Calculated properties

formula	symmetry	case	functional	remark	surface energy [J/m²]	measured
HfZr2N3	P-3m1	(10-10) surface, 11.2 Å film	GGA-PBE	-	2.38	-
W	Im-3m	(111) surface, 15.6 Å film	AM05	doubtful: it includes the strain energy of another functional's geometry	3.86	W (Im-3m): mean surface energy 2.8 J/m² (solid-vapor surface)